Calculated properties

* Fe₂Co₃Ni₃ (P-4m2): DFT-r2SCAN (remark: doubtful: it includes the strain energy of another functional's geometry) enthalpy of formation -0.08 eV atom⁻¹
* V₆BiSb (P-6m2): DFT-PBE enthalpy of formation 0.05 eV atom⁻¹
* AuInAsCl (P3m1): rev-vdW-DF2 enthalpy of formation -0.17 eV atom⁻¹
* indium antimonide (P4/nmm): rev-vdW-DF2 enthalpy of formation 0.12 eV atom⁻¹ [measured: InSb (zincblende, F-43m): formation enthalpy -30.5 kJ/mol (300 K)]